Simulation summary

Task: estimate the a dielectric-dependent hybrid + SOC result for the β-In<sub>0.25</sub>Ga<sub>1.75</sub>O<sub>3</sub>/β-Al<sub>0.75</sub>In<sub>0.5</sub>Ga<sub>0.75</sub>O<sub>3</sub> interface on a (010) β-Ga<sub>2</sub>O<sub>3</sub> substrate (remark: this method failed a lab check: barrier for holes).
Answer: valence band discontinuity ΔE<sub>v</sub> (positive if higher in the first layer) -0.0766 eV

Task: estimate the HSE06 + SOC result for the ZnO/Mg<sub>0.0625</sub>Cd<sub>0.1875</sub>Zn<sub>0.75</sub>O interface on a (10−10) ZnO substrate (remark: this method failed a lab check: barrier for holes).
Answer: valence band discontinuity ΔE<sub>v</sub> (positive if higher in the first layer) 0.0136 eV

Task: estimate the a dielectric-dependent hybrid + SOC result for the β-AlIn<sub>0.25</sub>Ga<sub>0.75</sub>O<sub>3</sub>/β-Al<sub>1.5</sub>In<sub>0.5</sub>O<sub>3</sub> interface on a (010) β-Ga<sub>2</sub>O<sub>3</sub> substrate (remark: this method failed a lab check: barrier for holes).
Answer: valence band discontinuity ΔE<sub>v</sub> (positive if higher in the first layer) 0.159 eV

Q: What does HSE06 + SOC give for the Si<sub>0.09375</sub>Ge<sub>0.90625</sub>/Hg<sub>0.3125</sub>Zn<sub>0.6875</sub>S<sub>0.875</sub>Se<sub>0.125</sub> interface on a (110) Ge substrate?
A: The valence band discontinuity ΔE<sub>v</sub> (positive if higher in the first layer) is 1.56 eV, the theoretical bandgap of the first layer is 0.749 eV and the theoretical bandgap of the second layer is 1.83 eV.

Q: What does a dielectric-dependent hybrid + SOC give for the β-Ga<sub>2</sub>O<sub>3</sub>/β-In<sub>0.25</sub>Ga<sub>1.75</sub>O<sub>3</sub> interface on a (−201) β-In<sub>0.25</sub>Ga<sub>1.75</sub>O<sub>3</sub> substrate (remark: this method failed a lab check: barrier for holes)?
A: The valence band discontinuity ΔE<sub>v</sub> (positive if higher in the first layer) is -0.0569 eV.

Q: What does a dielectric-dependent hybrid + SOC give for La0.5Y0.5ScO3/SrZr0.5Hf0.5O3 on La0.5Y0.5ScO3(001)?
A: The valence band discontinuity ΔE<sub>v</sub> (positive if higher in the first layer) is 0.543 eV, the theoretical bandgap of the first layer is 6.31 eV and the theoretical bandgap of the second layer is 6.09 eV.

Task: estimate the a dielectric-dependent hybrid + SOC result for the β-In<sub>0.25</sub>Ga<sub>1.75</sub>O<sub>3</sub>/β-AlIn<sub>0.5</sub>Ga<sub>0.5</sub>O<sub>3</sub> interface on a (−201) β-Al<sub>0.5</sub>In<sub>0.5</sub>GaO<sub>3</sub> substrate (remark: this method failed a lab check: barrier for holes).
Answer: valence band discontinuity ΔE<sub>v</sub> (positive if higher in the first layer) 0.0351 eV

Q: What does HSE06 + SOC give for the InP/ZnTe interface on a (110) InAs<sub>0.5</sub>P<sub>0.5</sub> substrate?
A: The valence band discontinuity ΔE<sub>v</sub> (positive if higher in the first layer) is -0.369 eV, the theoretical bandgap of the first layer is 1.13 eV and the theoretical bandgap of the second layer is 2.02 eV.

Task: estimate the HSE06 + SOC result for Al0.1875Ga0.8125As/MgS on Ge(110).
Answer: valence band discontinuity ΔE<sub>v</sub> (positive if higher in the first layer) 2.68 eV, theoretical bandgap of the first layer 1.54 eV and theoretical bandgap of the second layer 4.53 eV

Task: estimate the a dielectric-dependent hybrid + SOC result for Sr0.5Ca0.5TiO3/Ba0.5Pb0.5Zr0.25Ti0.75O3 on SrTiO3(001).
Answer: valence band discontinuity ΔE<sub>v</sub> (positive if higher in the first layer) -0.775 eV, theoretical bandgap of the first layer 3.64 eV and theoretical bandgap of the second layer 2.55 eV

Q: What does HSE06 + SOC give for the InP/Hg<sub>0.375</sub>Mg<sub>0.625</sub>Se interface on a (110) InP substrate?
A: The valence band discontinuity ΔE<sub>v</sub> (positive if higher in the first layer) is 0.435 eV, the theoretical bandgap of the first layer is 1.38 eV and the theoretical bandgap of the second layer is 1.68 eV.

Task: estimate the HSE06 + SOC result for the In<sub>0.5</sub>Ga<sub>0.5</sub>Sb/InAs<sub>0.5</sub>Sb<sub>0.5</sub> interface on a (001) InAs<sub>0.5</sub>Sb<sub>0.5</sub> substrate.
Answer: valence band discontinuity ΔE<sub>v</sub> (positive if higher in the first layer) 0.221 eV and theoretical bandgap of the first layer 0.246 eV

Task: estimate the a dielectric-dependent hybrid + SOC result for SrHfO3/BiSc0.25Lu0.75O3 on BiSc0.25Lu0.75O3(001).
Answer: valence band discontinuity ΔE<sub>v</sub> (positive if higher in the first layer) -1.21 eV, theoretical bandgap of the first layer 6.39 eV and theoretical bandgap of the second layer 3.55 eV

Q: What does a dielectric-dependent hybrid + SOC give for the PbHf<sub>0.25</sub>Sn<sub>0.75</sub>O<sub>3</sub>/BaSn<sub>0.5</sub>Ge<sub>0.5</sub>O<sub>3</sub> interface on a (001) PbHf<sub>0.25</sub>Sn<sub>0.75</sub>O<sub>3</sub> substrate?
A: The valence band discontinuity ΔE<sub>v</sub> (positive if higher in the first layer) is 0.650 eV, the theoretical bandgap of the first layer is 3.80 eV and the theoretical bandgap of the second layer is 1.74 eV.

Task: estimate the a dielectric-dependent hybrid + SOC result for LaInO3/BaZrO3 on BaZrO3(001).
Answer: valence band discontinuity ΔE<sub>v</sub> (positive if higher in the first layer) 0.288 eV, theoretical bandgap of the first layer 4.64 eV and theoretical bandgap of the second layer 5.16 eV

Q: What does a dielectric-dependent hybrid + SOC give for the β-Al<sub>0.25</sub>In<sub>0.25</sub>Ga<sub>1.5</sub>O<sub>3</sub>/β-Al<sub>0.25</sub>Ga<sub>1.75</sub>O<sub>3</sub> interface on a (010) β-Ga<sub>2</sub>O<sub>3</sub> substrate (remark: this method failed a lab check: barrier for holes)?
A: The valence band discontinuity ΔE<sub>v</sub> (positive if higher in the first layer) is -0.00999 eV.